Calculated properties

cubic intermetallic VMnRuZn in F4̄3m, Ni-for-Ru substitution (Ni_Ru), 1 in 8 by PBEsol+DMFT → largest lasting moment of a d shell in the paramagnet 2.078 μB, largest instantaneous moment of a d shell 2.742 μB
monoclinic PdSe₆Cl₂ in P2₁/c by PBEsol+DMFT → largest lasting moment of a d shell in the paramagnet 0.022 μB, largest instantaneous moment of a d shell 0.826 μB
VCrFe2 in F-43m, (110) surface, 4.0 Å film by PBEsol+DMFT → largest lasting moment of a d shell in the paramagnet 1.226 μB, largest instantaneous moment of a d shell 2.122 μB, mass enhancement of the quasiparticles 2.387
cubic Mn₂CoGe (manganese cobalt germanide) in F4̄3m, Bi-for-Co substitution (Bi_Co), 1 in 8 by PBEsol+DMFT → largest lasting moment of a d shell in the paramagnet 3.462 μB, largest instantaneous moment of a d shell 3.632 μB
tetragonal Fe₂SSe in P4mm, neutral Fe monovacancy (V_Fe), 32-atom cell by PBEsol+DMFT → largest lasting moment of a d shell in the paramagnet 0.615 μB, largest instantaneous moment of a d shell 2.000 μB
rhombohedral BaVS₂O₈ in R3̄ by PBEsol+DMFT → largest lasting moment of a d shell in the paramagnet 2.963 μB, largest instantaneous moment of a d shell 3.014 μB
hexagonal intermetallic NiCu in P6₃/mmc by PBEsol+DMFT → largest lasting moment of a d shell in the paramagnet 0.243 μB, largest instantaneous moment of a d shell 1.000 μB, mass enhancement of the quasiparticles 1.967
HgCoC4N4Se4 in P1, P substituting for N, 1 in 8 by PBEsol+DMFT → largest lasting moment of a d shell in the paramagnet 2.752 μB, largest instantaneous moment of a d shell 2.813 μB
orthorhombic intermetallic Ti₄Ag₂Al₉Fe in Cmmm, middle pair by PBEsol+DMFT → largest lasting moment of a d shell in the paramagnet 1.942 μB, largest instantaneous moment of a d shell 2.354 μB
Co2AlSi in Fm-3m by PBEsol+DMFT → largest lasting moment of a d shell in the paramagnet 0.300 μB, largest instantaneous moment of a d shell 1.322 μB
tetragonal intermetallic CoNiCuAl₃ (110) in P4mm, 6.1 Å film by PBEsol+DMFT → largest lasting moment of a d shell in the paramagnet 0.377 μB, largest instantaneous moment of a d shell 1.374 μB, mass enhancement of the quasiparticles 1.429
monoclinic intermetallic Ti₂Pt₆Cu₃Ag in Cm by PBEsol+DMFT → largest lasting moment of a d shell in the paramagnet 0.078 μB, largest instantaneous moment of a d shell 1.560 μB, mass enhancement of the quasiparticles 1.055
cubic intermetallic ScCo in Pm3̄m, Ir-for-Co substitution (Ir_Co), 1 in 16 by PBEsol+DMFT → largest lasting moment of a d shell in the paramagnet 0.215 μB, largest instantaneous moment of a d shell 1.386 μB
hexagonal Fe₃Al₂Si (iron aluminum silicide) in P6₃/mmc by PBEsol+DMFT → largest lasting moment of a d shell in the paramagnet 0.972 μB, largest instantaneous moment of a d shell 1.904 μB
hexagonal ZrCrAlC (zirconium chromium aluminum carbide) in P6̄m2, (112̄0) surface, 6.1 Å film by PBEsol+DMFT → largest lasting moment of a d shell in the paramagnet 1.761 μB, largest instantaneous moment of a d shell 2.550 μB
hexagonal magnesium boron nitride, Ti-for-Mg substitution (Ti_Mg) (3-fold site), 1 in 24 by PBEsol+DMFT → largest lasting moment of a d shell in the paramagnet 1.840 μB, largest instantaneous moment of a d shell 2.119 μB
MgCoF4 in Cmmm, under +1% of biaxial strain in the (001) plane ({001} on the underlying tetragonal axes) by PBEsol+DMFT → largest lasting moment of a d shell in the paramagnet 2.939 μB, largest instantaneous moment of a d shell 2.949 μB
rhombohedral intermetallic Co₂PtNi₃ in R3̄m by PBEsol+DMFT → largest lasting moment of a d shell in the paramagnet 1.458 μB, largest instantaneous moment of a d shell 1.839 μB, mass enhancement of the quasiparticles 2.834
monoclinic MnTe₂S₆ in C2/m, neutral Te monovacancy (V_Te), 27-atom cell by PBEsol+DMFT → largest lasting moment of a d shell in the paramagnet 3.214 μB, largest instantaneous moment of a d shell 3.454 μB
cubic CaFe₄Sb₁₂ (calcium iron antimonide) in Im3̄, neutral native Ca interstitial (Caᵢ), 34-atom cell by PBEsol+DMFT → largest lasting moment of a d shell in the paramagnet 0.483 μB, largest instantaneous moment of a d shell 1.716 μB
tetragonal intermetallic Sc₂MnPt₉ in P4/mmm, neutral O interstitial (Oᵢ), 24-atom cell by PBEsol+DMFT → largest lasting moment of a d shell in the paramagnet 3.905 μB, largest instantaneous moment of a d shell 4.003 μB
cubic intermetallic TaCo₇ in Fm3̄m, Hf-for-Ta substitution (Hf_Ta), 1 in 4 by PBEsol+DMFT → largest lasting moment of a d shell in the paramagnet 0.768 μB, largest instantaneous moment of a d shell 1.650 μB
intermetallic MnAl₃, (100) film, about 9 Å thick by PBEsol+DMFT → largest lasting moment of a d shell in the paramagnet 2.962 μB, largest instantaneous moment of a d shell 3.213 μB
hexagonal Ti₂Mn₃Si (titanium manganese silicide) in P6₃/mmc, (101̄0) surface, 4.1 Å film by PBEsol+DMFT → largest lasting moment of a d shell in the paramagnet 3.184 μB, largest instantaneous moment of a d shell 3.399 μB